Calculated properties

We ran SevenNet-0 (machine-learned potential) on the (11-20) surface of CoLa2MnO6 in R-3 (t_film = 5.5 Å) and found that its surface energy is 0.72 J/m².
We ran HSE06 on the (110) surface of Nb5Te4 in I4/m (t_film = 14.5 Å) (remark: doubtful: it includes the strain energy of another functional's geometry) and found that its surface energy is 0.35 J/m².
We ran BEEF-vdW on the (001) surface of TaRu2 in I41/amd (6.0 Å film) (remark: doubtful: it includes the strain energy of another functional's geometry) and found that its surface energy is 2.79 J/m².
When the (100) surface of KLiS in P4/nmm (t_film = 8.5 Å) is calculated with r²SCAN+rVV10 (remark: doubtful: it includes the strain energy of another functional's geometry), the surface energy is 0.56 J/m².
We ran r2SCAN on the (001) surface of Mo6W in I4/mmm (t_film = 11.0 Å) and found that its surface energy is 3.56 J/m².
We ran PBEsol on the (100) surface of CNbTi2 in C2/m (t_film = 9.9 Å) and found that its surface energy is 2.35 J/m².
When the (110) surface of Mg5Rh4In in P4/mmm (4.4 Å film) is calculated with r2SCAN, the surface energy is 1.43 J/m².
When the (110) surface of Ba2Ca3Ag2 in C2/m (8.4 Å film) is calculated with r2SCAN, the surface energy is 0.51 J/m².
When the (10-10) surface of In2OTi6 in P-3m1 (t_film = 15.2 Å) is calculated with MACE-MPA-0 (machine-learned potential), the surface energy is 1.45 J/m².
When the (010) surface of AlTi in Pmma (t_film = 13.5 Å) is calculated with r2SCAN, the surface energy is 1.64 J/m².
When the (100) surface of CsTl2NbTe4 in I-42m (12.3 Å film) is calculated with HSE06, the surface energy is 0.12 J/m².
When the (001) surface of YCoAl2 in Cmcm (10.5 Å film) is calculated with MACE-MPA-0 (machine-learned potential), the surface energy is 1.58 J/m².
We ran PBEsol on the (110) surface of Fe2MnNiPt2 in P4/mmm (t_film = 7.6 Å) (remark: not the ground state) and found that its surface energy is 2.30 J/m².
We ran r2SCAN on the (010) surface of lithium azide (LiN3) (t_film = 11.5 Å) and found that its surface energy is 0.25 J/m².
When the (010) surface of Br5ClLa4 in C2/m (t_film = 8.0 Å) is calculated with TM (remark: doubtful: it includes the strain energy of another functional's geometry), the surface energy is 0.60 J/m².
When the (110) surface of NiSc in Pm-3m (t_film = 13.3 Å) is calculated with PBEsol, the surface energy is 1.45 J/m².